Computed values

Q: What does r2SCAN meta-GGA give for a Co-for-Ni substitution (site 2 of 3) in ZnNi₄Y₂As₃ (#21) (substitution level 1/12)?
A: The cell length a is 5.623 angstrom, the b lattice parameter is 5.615 angstrom, the c-axis length is 9.854 angstrom, the average distance from the impurity site to the 4 nearest atoms is 2.386 angstrom and the per-atom volume change ΔV/V_0 is 0.072 %.